Within ωB97M-V/SMD//B3LYP-D4, the second transition state in the aqueous cleavage of the Hf-N bond of Hf(OH)3-NHHf(OH)3 (a cluster model of the oxidised surface of a nitride of Hf) by HF with H3O⁺ (3 further explicit waters, etchant at 1 mol/L, its parts already together, a path on which the metal first binds the new group; at this point: Hf-N breaks and H transfer) is found to have a bond order (Wiberg) of the Hf–N linkage to the departing fragment of 0.13, a q_IAO(central Hf) of 1.78 e and an IAO charge on the leaving N of -0.99 e.